DFT results

Task: estimate the OFR2 result for the Ti-Nb-Mo compound TiNb2Mo3 (#123).
Answer: density of states within about 0.2 eV of the Fermi level 1.135 states/eV per atom

Task: estimate the r2SCAN result for strontium lanthanum silver antimonide (SrLaAg2Sb2) (#164).
Answer: density of states within about 0.2 eV of the Fermi level 0.356 states/eV per atom, Drude plasma energy (mean over directions) 2.626 eV, Drude plasma energy (in the basal plane) 3.072 eV, resistivity times mean free path, ρλ (mean over directions) 32.54 10⁻¹⁶ Ω m² and resistivity times mean free path, ρλ (in the basal plane) 24.47 10⁻¹⁶ Ω m²

Task: estimate the MS-B86bl result for BaCaAu2Zn2 (P-3m1).
Answer: density of states within about 0.2 eV of the Fermi level 0.574 states/eV per atom

Q: What does r2SCAN+SOC give for Y3LuB4 (Cm) (-0.8% biaxial strain in the (001) plane)?
A: The density of states within about 0.2 eV of the Fermi level is 0.581 states/eV per atom.

Q: What does PBEsol give for PdNiCuSi (I-4m2) (on the lattice of PdNiCuGa)?
A: The density of states within about 0.2 eV of the Fermi level is 0.516 states/eV per atom, the mean Fermi velocity is 5.422 10⁵ m/s, the largest spin moment on one atom is 0.000 μB, the Drude plasma energy (mean over directions) is 6.620 eV, the Drude plasma energy (in the basal plane) is 5.811 eV and the Drude plasma energy (along c) is 7.996 eV.

Q: What does r2SCAN give for Heusler Co2MnSi (#225) (under biaxial strain of +4.5% in the (110) plane)?
A: The density of states within about 0.2 eV of the Fermi level is 0.312 states/eV per atom, the mean Fermi velocity is 5.333 10⁵ m/s, the spin polarisation near the Fermi level is 85.70 %, the largest spin moment on one atom is 3.246 μB, the energy relative to the unstrained cell is 55.52 meV/atom and the mean in-plane stress, positive in tension is 16.26 GPa.
In experiments on unstrained Co2MnSi (Heusler, Fm-3m), the ordered moment is 3.57 μB (for Mn).

Q: What does r2SCAN give for tantalum niobium titanium carbide (TaNbTi2C3) (#160)?
A: The density of states within about 0.2 eV of the Fermi level is 0.458 states/eV per atom.

Task: estimate the PBEsol result for Zr4CdAg (P4/mmm).
Answer: density of states within about 0.2 eV of the Fermi level 0.929 states/eV per atom, shear modulus (Hill average) 31.29 GPa, Young's modulus (Hill average) 84.63 GPa, elastic constant C11 135.2 GPa, elastic constant C12 49.61 GPa and elastic constant C13 96.47 GPa

Task: estimate the HSE06 result for the Au-Ag-Sn compound Au2AgSn (#6) (lattice fixed to that of Au2InSn).
Answer: density of states within about 0.2 eV of the Fermi level 0.312 states/eV per atom and mean Fermi velocity 10.03 10⁵ m/s

Q: What does PBEsol give for B3In2P5 (#44) (lattice fixed to that of Ga2B3P5)?
A: The density of states within about 0.2 eV of the Fermi level is 0.074 states/eV per atom.

Q: What does N12 give for manganese copper germanide (Mn2CuGe) (#123)?
A: The density of states within about 0.2 eV of the Fermi level is 0.526 states/eV per atom, the mean Fermi velocity is 3.124 10⁵ m/s, the spin polarisation near the Fermi level is -20.32 % and the largest spin moment on one atom is 2.429 μB.

Task: estimate the r2SCAN result for Au3Cd (Pm-3m).
Answer: density of states within about 0.2 eV of the Fermi level 0.298 states/eV per atom, Drude plasma energy (mean over directions) 8.659 eV and resistivity times mean free path, ρλ (mean over directions) 9.075 10⁻¹⁶ Ω m²

Q: What does LDA give for the Ni-Fe compound NiFe5 (#10)?
A: The density of states within about 0.2 eV of the Fermi level is 0.935 states/eV per atom, the spin polarisation near the Fermi level is -57.56 % and the largest spin moment on one atom is 2.650 μB.

Q: What does mBEEF give for the Cu-Ni-Al compound Cu2NiAl3 (#123)?
A: The density of states within about 0.2 eV of the Fermi level is 0.212 states/eV per atom.

Task: estimate the HSE06 result for lutetium ruthenium boride (LuRu3B) (#221).
Answer: density of states within about 0.2 eV of the Fermi level 0.744 states/eV per atom, shear modulus (Hill average) 124.3 GPa, Young's modulus (Hill average) 314.1 GPa, elastic constant C11 425.2 GPa, elastic constant C12 119.6 GPa and elastic constant C44 108.2 GPa

Task: estimate the r2SCAN+SOC result for the W-Co-Al compound W2Co3Al (#65) (under biaxial strain of -1.2% in the (001) plane).
Answer: density of states within about 0.2 eV of the Fermi level 0.679 states/eV per atom, energy relative to the unstrained cell 5.379 meV/atom and mean in-plane stress, positive in tension -5.967 GPa

Task: estimate the SOGGA11 result for tantalum rhodium boride (TaRh2B4) (#71) (uniaxial strain ∥ [001]: +1.5%).
Answer: density of states within about 0.2 eV of the Fermi level 0.232 states/eV per atom, energy relative to the unstrained cell 2.397 meV/atom and uniaxial stress, positive in tension 5.299 GPa

Q: What does HSE06 give for Ta4ZnC2P (P-6m2)?
A: The density of states within about 0.2 eV of the Fermi level is 0.244 states/eV per atom, the shear modulus (Hill average) is 145.3 GPa, the Young's modulus (Hill average) is 353.0 GPa, the elastic constant C11 is 403.2 GPa, the elastic constant C12 is 100.0 GPa and the elastic constant C13 is 129.6 GPa.

Task: estimate the M06-SX result for LaAuGe (P-6m2).
Answer: density of states within about 0.2 eV of the Fermi level 0.340 states/eV per atom and mean Fermi velocity 6.301 10⁵ m/s

Q: What does HSE06 give for the Ta-Co-Ru compound Ta2CoRu5 (#139) (pressure: 1.5 GPa)?
A: The density of states within about 0.2 eV of the Fermi level is 0.843 states/eV per atom.

Q: What does N12 give for C3Si2Ta (#156)?
A: The density of states within about 0.2 eV of the Fermi level is 0.406 states/eV per atom, the shear modulus (Hill average) is 93.25 GPa, the Young's modulus (Hill average) is 245.8 GPa, the elastic constant C11 is 431.6 GPa, the elastic constant C12 is 135.9 GPa and the elastic constant C13 is 110.2 GPa.

Task: estimate the SG4 result for the W-Cu compound WCu (#123) (lattice fixed to that of WIr).
Answer: density of states within about 0.2 eV of the Fermi level 0.765 states/eV per atom, mean Fermi velocity 4.567 10⁵ m/s, Drude plasma energy (mean over directions) 6.185 eV, Drude plasma energy (in the basal plane) 6.809 eV, Drude plasma energy (along c) 4.693 eV and resistivity times mean free path, ρλ (mean over directions) 8.035 10⁻¹⁶ Ω m²

Task: estimate the PBEsol result for the Zr-Mo compound Zr4Mo (#87) (lattice fixed to that of Ti4Mo).
Answer: density of states within about 0.2 eV of the Fermi level 1.043 states/eV per atom, Drude plasma energy (mean over directions) 6.326 eV, Drude plasma energy (in the basal plane) 5.966 eV, Drude plasma energy (along c) 6.991 eV, resistivity times mean free path, ρλ (mean over directions) 6.409 10⁻¹⁶ Ω m² and resistivity times mean free path, ρλ (in the basal plane) 7.359 10⁻¹⁶ Ω m²

Q: What does r2SCAN+SOC give for nickel cobalt sulfide (NiCoS2) (#115) (remark: not the ground state)?
A: The density of states within about 0.2 eV of the Fermi level is 0.689 states/eV per atom, the largest spin moment on one atom is 1.567 μB and the largest orbital moment on one atom, in size is 0.028 μB.

Q: What does optB86b-vdW give for CsCl-type CuTi (remark: doubtful: a missing or small moment may come from starting with too little spin, or none)?
A: The density of states within about 0.2 eV of the Fermi level is 1.877 states/eV per atom and the mean Fermi velocity is 1.971 10⁵ m/s.

Task: estimate the r2SCAN+rVV10 result for niobium nickel silicide (Nb2NiSi2) (#71).
Answer: density of states within about 0.2 eV of the Fermi level 0.262 states/eV per atom

Q: What does PBEsol give for CInTi2 MAX phase (uniaxial strain ∥ [0001]: -2.25%)?
A: The density of states within about 0.2 eV of the Fermi level is 0.304 states/eV per atom, the energy relative to the unstrained cell is 5.967 meV/atom and the uniaxial stress, positive in tension is -5.795 GPa.

Q: What does r2SCAN+SOC give for the Ti-Zn-Ga compound Ti2Zn3Ga (#25) (lattice fixed to that of Zr2Zn3Ga)?
A: The density of states within about 0.2 eV of the Fermi level is 0.649 states/eV per atom.

Q: What does LDA give for the Ni-Cu-In compound NiCuIn4 (#97) (remark: doubtful)?
A: The density of states within about 0.2 eV of the Fermi level is 0.456 states/eV per atom.

Q: What does PBEsol give for hafnium niobium carbide (HfNb2C2) (#166)?
A: The density of states within about 0.2 eV of the Fermi level is 0.283 states/eV per atom, the shear modulus (Hill average) is 136.1 GPa, the Young's modulus (Hill average) is 343.1 GPa, the elastic constant C11 is 447.6 GPa, the elastic constant C12 is 122.7 GPa and the elastic constant C13 is 138.6 GPa.

Task: estimate the r2SCAN result for titanium indium aluminum carbide (Ti2InAlC) (#123).
Answer: density of states within about 0.2 eV of the Fermi level 0.690 states/eV per atom, Drude plasma energy (mean over directions) 3.833 eV, Drude plasma energy (in the basal plane) 3.884 eV, Drude plasma energy (along c) 3.727 eV, resistivity times mean free path, ρλ (mean over directions) 12.37 10⁻¹⁶ Ω m² and resistivity times mean free path, ρλ (in the basal plane) 12.30 10⁻¹⁶ Ω m²

Task: estimate the r2SCAN+SOC result for calcium ruthenium carbide (CaRu2C2) (#70).
Answer: density of states within about 0.2 eV of the Fermi level 0.182 states/eV per atom